DFT results

[LDA] Ba2YMoO6 (space group Fm-3m): computed band gap = 0.00 eV